| Compound | Case | Functional | Remark | Result |
|---|---|---|---|---|
| interstitial H near the interface of ZrO2/SiO2 on Si(001) | 0.7 Å into the amorphous SiO2 from interface 1, the upper (001) face of Si against SiO2, bonded to 2 Si at charge +1, bonded to 1 Zr at charge -1, Fermi level at the VBM of Si, against H2 molecules | DFT-HSE06 | one site in one model; its depth differs with its charge; not checked against measurements | formation energy of the defect with charge q = +1 0.51 eV; formation energy of the defect with charge q = -1 0.77 eV |
| an As vacancy near the interface of Al2O3 on In-terminated InAs(001) | 2.0 Å into the InAs from interface 1, the upper cation-terminated (001) face of InAs against Al2O3, at a site bonded to 4 In, Fermi level at the VBM of InAs, against grey As | HISS | one site in one model; includes a wider rearrangement of the stack; the defect moves or rebonds away from this site; not checked against measurements | formation energy of the defect with charge q = -1 3.72 eV |
| a W vacancy near the interface of amorphous HfO2 on monolayer WS2 | 3.1 Å into the monolayer WS2 from interface 2, at a site bonded to 6 S, Fermi level at the VBM of monolayer WS2, against bcc W | HSE06+D3(BJ) | one site in one model; not converged with the cell's size; a hybrid's energy for a metal is a doubtful reference; not checked against measurements | formation energy of the defect with charge q = +2 6.30 eV; formation energy of the defect with charge q = -4 13.79 eV |
| CH₂CCHC/Ni₂Al₃(101̄1) (Al-terminated) | - | r2SCAN+rVV10//rev-vdW-DF2 | the same calculation in rev-vdW-DF2 missed its lab check | E_f (vs. CH₄(g), H₂(g)) 4.70 eV |
| Hf(CpH)CpCl adsorbed on Hf/N-terminated HfN(100) | - | RPBE//rev-vdW-DF2 | the same calculation in rev-vdW-DF2 missed its lab check | formation energy referenced to solid Hf and gas-phase CH₄, HCl and H₂ 10.00 eV |
| OOH(ads) on CO-precovered Rh(111) with a CO areal density of 9.9 × 10^14 cm⁻² | 1.01 nm² cell | RPBE//rev-vdW-DF2 | the same calculation in rev-vdW-DF2 missed its lab check on clean surfaces; an adsorbed state may be short-lived | E_f (vs. H₂O(g), H₂(g)) 4.50 eV |
| TiI adsorbed on the Al-terminated (110) face of Al₃Ti after preadsorption of 5.7 Al(CH₃) species per nm² | 1.4 nm² cell | optB88-vdW//rev-vdW-DF2 | the same calculation in rev-vdW-DF2 missed its lab check on clean surfaces; the layer rearranges into a lower form than its reference; the search may have missed a lower arrangement of the layer | reaction energy of formation from solid titanium, gaseous HI and gaseous H₂ -2.12 eV; ΔΔE_ads vs. clean surface (positive = weaker binding) -0.50 eV |
| SiH₂CH₃/CH₃-covered tetragonal MoSi₂(112) (Si-terminated, 6.5 CH₃/nm²) | 1.24 nm² cell | RPBE//rev-vdW-DF2 | the same calculation in rev-vdW-DF2 missed its lab check on clean surfaces; the surface itself rearranges; the layer has a lower arrangement that the search missed; may include a further rebuilding of the surface | ΔEf (vs. CH₄(g), SiH₄(g), H₂(g)) 1.30 eV; ΔΔE_ads vs. clean surface (positive = weaker binding) 1.46 eV |
| Si_C near the nitrided SiO₂/4H-SiC(112̄0) interface | 3.8 Å into the 4H-SiC from interface 2, at a site bonded to 4 Si, Fermi level at the VBM of 4H-SiC, against Si and graphite | DFT-HSE06 | one site in one model; not checked against measurements | formation energy of the defect with charge q = +2 3.84 eV; formation energy of the defect with charge q = +1 3.80 eV; formation energy of the defect with charge q = 0 4.25 eV |
| B on Si's site near the interface of SiO2 on Si0.75Ge0.25(001) strained to Si | 1.1 Å into the amorphous SiO2 from interface 1, at a site bonded to 4 O, Fermi level at the VBM of Si0.75Ge0.25, against α-rhombohedral B and Si | DFT-HSE06 | one site in one model; not checked against measurements | formation energy of the defect with charge q = -1 2.50 eV |
| SiHCl₂ on IrSi(011) (axes b < a < c), Si termination, precovered with 5.1 F per nm² | 1.57 nm² cell | r2SCAN+rVV10//rev-vdW-DF2 | the same calculation in rev-vdW-DF2 missed its lab check on clean surfaces | ΔEf (vs. HCl(g), SiH₄(g), H₂(g)) -3.25 eV |
| H interstitial near the a-Al₂O₃/β-Ga₂O₃(2̄01) interface | 4.3 Å into the β-Ga2O3 from interface 1, bonded to 1 O at charge +1, bonded to 2 Ga at charge -1, Fermi level at the VBM of β-Ga2O3, against H2 molecules | DFT-HSE06 | one site in one model; not checked against measurements | formation energy of the defect with charge q = +1 -3.02 eV; formation energy of the defect with charge q = -1 5.70 eV |
| Cu(CH3C(O)CHC(CH2)O)(P(CH3)3) adsorbed on Al/Cu-terminated θ-CuAl2(101) | - | r2SCAN+rVV10//rev-vdW-DF2 | the same calculation in rev-vdW-DF2 missed its lab check; some starts fell apart, so it may be short-lived | formation energy with Cu(s), CH₄(g), H₂O(g), PH₃(g) and H₂(g) as reference species 5.02 eV |
| one F atom replacing one O atom in amorphous Ga-Zn oxide (Ga:Zn atomic ratio 1:2) | at an O site originally bonded to Ga at 1.83 Å, Ga at 1.85 Å, Zn at 1.99 Å, Fermi level at the conduction band minimum, against ½F2 and ½O2 | HSE06 (relaxed in HSE06) | a learned potential made the glass; not checked against measurements; one site in one model; includes a lasting rearrangement of the glass | formation energy at charge +1 -0.12 eV |
| SiH₃SiH on the Ni/Si-terminated NiSi(010) surface (b < a < c setting) | - | optB88-vdW//rev-vdW-DF2 | the same calculation in rev-vdW-DF2 missed its lab check | E_f (vs. SiH₄(g), H₂(g)) -1.44 eV |
| N vacancy close to the GaN(11̄00)/Si₃N₄ interface | 2.5 Å into the amorphous Si3N4 from interface 2, at a site bonded to 3 Si, Fermi level at the VBM of GaN, against N2 molecules | HISS | one site in one model; not converged with the cell's size; not checked against measurements | formation energy of the defect with charge q = +3 -3.69 eV |
| N on O's site near the interface of amorphous Al2O3 on amorphous InGa3Zn2O8 | 1.2 Å into the amorphous Al2O3 from interface 1, at a site bonded to 2 Al + 1 Ga, Fermi level at the VBM of amorphous InGa3Zn2O8, against N2 molecules and O2 molecules | HISS | one site in one model; includes a wider rearrangement of the stack; not converged with the cell's size; not checked against measurements | formation energy of the defect with charge q = +5 -4.78 eV |
| N_O defect near the interface between amorphous HfO₂ and the amorphous SiO₂ beneath it | 0.7 Å into the amorphous HfO2 from interface 1, at a site bonded to 1 Hf + 1 Si, Fermi level at the VBM of amorphous HfO2, against N2 molecules and O2 molecules | DFT-HSE06 | one site in one model; not checked against measurements | formation energy of the defect with charge q = +1 3.78 eV; formation energy of the defect with charge q = 0 5.46 eV; formation energy of the defect with charge q = -1 7.04 eV |
| an As vacancy near the interface of Al2O3 on As-terminated In0.5Ga0.5As(001) | 1.1 Å into the In0.5Ga0.5As from interface 1, the upper As-terminated (001) face of In0.5Ga0.5As against Al2O3, at a site bonded to 1 Al + 1 Ga + 1 In, Fermi level at the VBM of In0.5Ga0.5As, against grey As | DFT-HSE06 | one site in one model; not converged with the cell's size; not checked against measurements | formation energy of the defect with charge q = +3 0.29 eV; formation energy of the defect with charge q = +2 0.83 eV; formation energy of the defect with charge q = +1 0.63 eV |
| one F atom replacing one O atom in amorphous Ga-Zn oxide (Ga:Zn atomic ratio 2:1) | at an O site originally bonded to Ga at 1.83 Å, Ga at 1.84 Å, Zn at 2.02 Å, Fermi level at the conduction band minimum, against ½F2 and ½O2 | HISS | a learned potential made the glass; not checked against measurements; one site in one model | formation energy at charge +1 0.29 eV; formation energy at charge -1 1.09 eV |
| interstitial In near the a-HfO₂/a-In₃GaZn₂O₈ interface | 5.3 Å into the amorphous HfO2 from interface 1, bonded to 6 O at charge +3, bonded to 1 Hf + 4 O at charge +1, Fermi level at the VBM of amorphous In3GaZn2O8, against tetragonal In | HISS | one site in one model; includes a wider rearrangement of the stack; the defect moves or rebonds away from this site; not converged with the cell's size; a hybrid's energy for a metal is a doubtful reference; not checked against measurements | formation energy of the defect with charge q = +2 -2.17 eV; formation energy of the defect with charge q = +1 0.43 eV |
| Al(CH₃)₂ on the Al-terminated (100) surface of RuAl precovered with 16.7 O/nm² | 1.07 nm² cell | optB88-vdW//rev-vdW-DF2 | the same calculation in rev-vdW-DF2 missed its lab check on clean surfaces; the surface itself rearranges; the layer rearranges into a lower form than its reference; an adsorbed state may be short-lived | reaction energy of formation from solid aluminum, gaseous CH₄ and gaseous H₂ -2.04 eV |
| CH₂OH(ads) on C₆H₆-precovered Mo(110) with a C₆H₆ areal density of 1.7 × 10^14 cm⁻² | 1.75 nm² cell | rev-vdW-DF2 | this method missed its lab check on clean surfaces | ΔEf (vs. CH₄(g), H₂O(g), H₂(g)) 0.55 eV |
| SiHI₂ adsorbed on Si-terminated PtSi(011) (axes b < a < c) carrying 15.8 preadsorbed Si per nm² | 1.58 nm² cell | rev-vdW-DF2 | this method missed its lab check on clean surfaces; the surface itself rearranges; the search may have missed a lower arrangement of the layer | ΔEf (vs. HI(g), SiH₄(g), H₂(g)) -2.58 eV; ΔΔE_ads vs. clean surface (positive = weaker binding) 0.06 eV |